crystal; space group; system; functional; remark; result
Rb2ZnP2Se6; P-1; -; HSE06; -; "electronic contribution to the dielectric constant 4.78; optical index n 2.19; birefringence Δn 0.279; optical reflectivity at photon energies below E_g 0.139; α_e 41.7 Å³ per formula unit"
ordered Hf0.25Ti0.75O2; P-1; 300 K; r2SCAN; -; "lattice thermal conductivity 3.8 W/(m K); isotopically pure lattice thermal conductivity 3.8 W/(m K); lattice thermal conductivity at a grain size of 100 nm 3.3 W/(m K); thermal diffusivity due to phonons 1.3 mm²/s; ρc_v 2.96 MJ/(m³ K); heat-capacity-weighted anharmonic linewidth (% of frequency) 3.0"
HO3PSn; Cc; -; r2SCAN and r2SCAN+rVV10; signs depend on the cell's orientation; "electronic contribution to the electro-optic coefficient r53 0.53 pm/V; electronic contribution to the electro-optic coefficient r33 -0.55 pm/V; electronic contribution to the electro-optic coefficient r51 0.36 pm/V; electronic contribution to the electro-optic coefficient r31 0.57 pm/V; electronic contribution to the electro-optic coefficient r11 -0.66 pm/V; electronic contribution to the electro-optic coefficient r13 0.39 pm/V"
Ag3VSe4; P-43m; -; r2SCAN+rVV10; -; calculated bandgap 0.78 eV
K2NaInP2; Ibam; -; r2SCAN + SOC; -; intrinsic Seebeck coefficient at 900 K -780 μV K⁻¹
AsCdPSn; Cc; -; HSE06 + SOC; -; "intrinsic σ/τ at 600 K 0.0019 ×10¹⁸ per Ω m s; intrinsic σ/τ at 900 K 0.042 ×10¹⁸ per Ω m s"
Sr2SiO4; Fddd; at 600 K; r2SCAN; -; "a-axis lattice thermal conductivity 2.1 W/(m K); b-axis lattice thermal conductivity 2.9 W/(m K); lattice thermal conductivity κ_l in the c direction 2.2 W/(m K)"
O5V2; C2/m; holes; r2SCAN + SOC; -; "maximum PF/τ at 300 K 24 ×10¹⁰ W/(m K² s); maximum PF/τ at 600 K 39 ×10¹⁰ W/(m K² s); maximum PF/τ at 900 K 47 ×10¹⁰ W/(m K² s)"
ordered AgInSe0.5S1.5; C2; -; r2SCAN+rVV10 and r2SCAN; signs depend on the cell's orientation; "piezoelectric coefficient d14 1.3 pC/N; piezoelectric coefficient d16 -15.5 pC/N; piezoelectric coefficient d21 -6.8 pC/N; piezoelectric coefficient d22 -2.7 pC/N; piezoelectric coefficient d23 9.2 pC/N; piezoelectric coefficient d25 8.5 pC/N"
As2Ba2O8Pd; C2/m; -; r2SCAN; -; "one-dimensional r.m.s. amplitude of vibration of barium atoms at 298 K 0.099 Å; one-dimensional r.m.s. amplitude of vibration of palladium atoms at 298 K 0.085 Å; one-dimensional r.m.s. amplitude of vibration of arsenic atoms at 298 K 0.087 Å; one-dimensional r.m.s. amplitude of vibration of oxygen atoms at 298 K 0.116 Å"
Zn2NI; Pnma; -; r2SCAN; -; "one-dimensional r.m.s. amplitude of vibration of zinc atoms at 0 K 0.054 Å; one-dimensional r.m.s. amplitude of vibration of nitrogen atoms at 0 K 0.053 Å; one-dimensional r.m.s. amplitude of vibration of iodine atoms at 0 K 0.045 Å"
Ba2CoGe2O7; P-421m; -; r2SCAN+U; -; "one-dimensional r.m.s. amplitude of vibration of barium atoms at 0 K 0.038 Å; one-dimensional r.m.s. amplitude of vibration of cobalt atoms at 0 K 0.043 Å; one-dimensional r.m.s. amplitude of vibration of germanium atoms at 0 K 0.037 Å; one-dimensional r.m.s. amplitude of vibration of oxygen atoms at 0 K 0.062 Å"